According to PBEsol+D3(BJ)+SOC, In2Po5 (C2/m) (remark: doubtful: it includes the strain energy of another functional's geometry) has a formation energy of 0.02 eV/atom.
According to DFT-PBEsol, substitutional Sr on the Hf site (13-fold site) in tetragonal Hf5Te4 (I4/m, #87) (1 in every 15 substituted) has a density of states within about 0.4 eV of the Fermi level of 0.613 states/eV per atom.
According to DFT-PBEsol, monoclinic HfWO5 (Pm, #6) has a volume of 12.8 Å³/atom.
At the DFT-PBEsol level, substitutional Sb on the Se site in rhombohedral BeZnSeTe (R3m, #160) (1 in every 7 substituted) shows a calculated widest gap near the Fermi level of 1.472 eV.